The point defect Er$_\text{As}$ in alpha-arsenic triselenide (4e position, CN = 3 (Se), average neighbour distance 2.42 Å) was studied in r²SCAN+rVV10, where its d$_{NN}$(Er–Se) at q = +2 equals 2.79 angstrom, its off-centre displacement of the Er atom at charge +2 equals 1.23 angstrom, its d$_{NN}$(Er–Se) at q = 0 equals 2.75 angstrom and its off-centre displacement of the Er atom at charge 0 equals 0.72 angstrom.